Computed values

| Compound | Symmetry | System | Method | Result |
|---|---|---|---|---|
| rhombohedral Fe6CoGe | R-3m | (01-18) face | r²SCAN | surface energy per unit area 2.2 J/m² |
| orthorhombic RbGe3As3 | Pnma | - | AMSET without the carriers' screening of phonons (r²SCAN's bands fitted to HSE06's, with spin-orbit coupling) | hole mobility at 600 K (AMSET) 5 cm2/V·s; p-type PF_max (AMSET, 600 K) 7.7 μW/(cm K²); thermoelectric power from AMSET for 10¹⁹ holes/cm³ at 600 K 492 μV K⁻¹; dimensionless figure of merit at 600 K, optimized over hole concentration, for an assumed phonon thermal conductivity 0.37; μh (AMSET, 600 K, second-best axis) 5 cm2/V·s; intrinsic hole–polar-phonon scattering rate at 600 K 184.4 per ps |
| trigonal Cr2Mn3Ga | P-3m1 | - | r²SCAN, from the optical spectrum | conduction-electron plasma energy 3.56 eV |
| α-LaB3O6 | - | - | r²SCAN | K0 128 GPa |